Simulation summary

Within transition-state theory on r²SCAN+rVV10, a single Cr adatom on monolayer h-BN (remark: this method missed its lab check on barriers; the search for paths was incomplete; the prefactor is assumed, and may be tenfold off; only a scale, as the barrier is under 3 kT) is found to have a hopping rate per path in the easiest direction at 25 °C of 2.6e+12 s⁻¹, a hopping rate per path in the easiest direction at 100 °C of 3.9e+12 s⁻¹, a hopping rate per path in the easiest direction at 250 °C of 6.7e+12 s⁻¹ and a hopping rate per path in the easiest direction at 400 °C of 9.6e+12 s⁻¹.

A surface Zn atom (bonded to 3 S, and to Br of the adsorbate; 2.0 Å below the adsorbate-free surface's top heavy atom) beside reacted HBr (split into Br (on Zn) and H (on S)) on zinc-blende ZnS(110) with mixed molecular and dissociated H2S, one per top Zn, one third as SH and H (surface coverage 0.82 nm⁻²) was studied in HSE06 ΔSCF on r²SCAN+rVV10 geometries (remark: its lab check passed, but had no case like this; the surface is metastable, as it has a lower form; other products may be lower), where its XPS chemical shift of Zn 2p3/2 from the substrate component equals -0.15 eV.

Within r2SCAN, an O atom (bonded to 3 Zn; 3.91 Å from the defect) at interstitial H (charge -1; as a hydroxyl; nearest metals Zn at 2.4 Å, Zn at 2.5 Å, Zn at 2.5 Å, Zn at 2.8 Å and Zn at 3.1 Å) in amorphous Ga-Zn oxide (Ga:Zn = 1:5) (remark: not checked against measurements; a learned potential made the glass; it may ionize in a larger cell; metals trap two of the electrons, and in HSE06 such forms are almost never as stable as charge +1; without the cell's charged background, about 0.2 eV higher per unit of positive charge; with the core hole its sign may differ) is found to have an O 1s XPS binding energy shift (initial-state approximation) referenced to the mean of all O sites in the defect-free film of -0.89 eV and a ΔE_B(O 1s, initial state) with respect to the same site in the defect-free cell of 0.03 eV.

Within rev-vdW-DF2, H* on Si-terminated NbSi2(10-12) with N(CH3)2* preadsorbed at a coverage of 3.9 nm⁻² (cell cross-section 1.53 nm^2) is found to have a shortest interfacial H–Si bond, adsorbate H to surface Si of 1.66 angstrom and a shortest interfacial H–Nb bond, adsorbate H to surface Nb of 2.05 angstrom.

gaseous ZnCl(OiPr) (name: chloro(isopropoxo)zinc) was studied in binary-encounter-Bethe (BEB) theory on G0W0 levels//ωB97X-D3(BJ) (remark: not checked against measurements), where its total electron impact ionisation cross-section at 100 eV equals 16.0 Å², its total electron impact ionisation cross-section at 200 eV equals 13.3 Å², its total electron impact ionisation cross-section at 500 eV equals 8.25 Å² and its total electron impact ionisation cross-section at 1000 eV equals 5.16 Å².

the aqueous cleavage of the Si-O bond of Si(NH2)2(OH)-OSiH3 (a cluster model of silicon oxynitride) by H2F3⁻ (3 further explicit waters, etchant at 1 mol/L, an alternative to the lowest path found, associative path) was studied in ωB97M-V/SMD//B3LYP-D4 (remark: this method missed its lab check), where its free energy of activation ΔG_act (25 °C, max. rise from reactants or any prior minimum) equals 97.2 kJ mol⁻¹.

Within LDA, a bilayer of GaSe-type Ga2SeTe (Te-Ga-Ga-Se from the bottom) on ZrSe2 sliding from AbC AbbA to AbC BccB stacking (stacking notation starts at the bottom, capitals mark anions, common in-plane lattice imposed on the layers) (remark: not checked against measurements) is found to have a lattice constant of 3.789 angstrom.

Within PBEsol on rescaled r²SCAN geometries, a freestanding [110]-oriented nanowire, 0.48 nm in diameter, of cubic osmium monosilicide (No. 221) (6 atoms/cell, cell formula Os3Si3, 300 K, I ∥ wire axis) (remark: not checked against measurements; partly reconstructed from the ideal cut; gapped, so only thermal carriers conduct and the value is very unsure) is found to have a Sharvin conductance of 0.393 G₀, a ballistic conductance per unit area of 0.166 ×10¹⁵ S/m², a specific ballistic conductance (G/A) divided by its bulk value of 0.353 and a σ/σ_bulk in the constant relaxation time approximation with τ = τ_bulk of 0.0534.